Simulation summary

| Formula | Symmetry | System | Theory | Remark | Result |
|---|---|---|---|---|---|
| In3AlN3P(11-20) surface | P3m1 | 7.1 Å thick layer | HSE12 | - | calculated Eg^dir 1.512 eV |
| CrCo3 | P4/mmm | Zn substitutional on Co (next to 8 Co and 4 Cr), substituted fraction x = 1/24 | r²SCAN | doubtful | cell parameter a 2.512 Å; c 7.232 Å; mean dopant-site bond length (CN = 12) 2.579 Å; per-atom volume change ΔV/V0 4.422 % |